First-principles data

With transition-state theory on optB88-vdW//r2SCAN+rVV10, we obtain for the reaction MoO2Cl2 → MoO2Cl* + Cl* at a full inhibitor layer of 3-hexyne (bound by hexyne → C6H9* + ½ H2; 2.8 per nm²), less one molecule per cell, on bare TiN(100) (1.78 nm² cell, gas at 10 Pa) (remark: not checked against measurements; with estimated vibrations) a log10 of the reverse rate constant in s⁻¹ (400 °C) of 12.2. Calculations on the reaction Ru(PhEt)(Et-chd) → Ru(PhEt)* + Et-chd* (Ru(PhEt)(Et-chd) = (1-ethyl-1,4-cyclohexadiene)(ethylbenzene)ruthenium) on bare Ru(0001) (1.01 nm² cell, gas at 10 Pa) with transition-state theory on r2SCAN+rVV10 (remark: this method missed its lab check on sticking probabilities; a higher saddle may lie on the way) yield a log10 of the reverse rate constant in s⁻¹ (250 °C) of -12.3 and a log10 of the reaction probability per collision (250 °C) of 0.0.